PBEsol on r2SCAN geometries run on substitutional silicon on an zirconium site in a-Ni50Zr50, averaged over the different sites (remark: the same calculation in r2SCAN missed its lab check; a learned potential made the glass; some hops differ from the host atom's; only 1 site gave a value; sites were chosen for an easy hop of the host's atom) finished: activation energy of the vacancy hop relative to Zr's own (barrier difference less binding) = 0.32 eV
RPBE on r2SCAN geometries run on substitutional silver on an zirconium site in a-ZrB2, averaged over the different sites (remark: not checked against measurements; a learned potential made the glass; some hops differ from the host atom's; some hops end in hardly any well; sites were chosen for an easy hop of the host's atom) finished: activation energy of the vacancy hop relative to Zr's own (barrier difference less binding) = -1.29 eV